According to r²SCAN, of the electrons alone, at long wavelengths, monoclinic tungsten oxytribromide (No. 12) has a n of 2.341 and a n_max − n_min of 0.690.
At the r²SCAN, of the electrons alone, at long wavelengths level, rhombohedral LiZn4P3 (No. 166) shows a n of 3.301 and a n_max − n_min of 0.174.